Computed values

GeTe2, 2D sheet
functional: PBE
remark: doubtful
mean density of states in a window of roughly ±0.2 eV centred on E_F: 0.373 states/eV per atom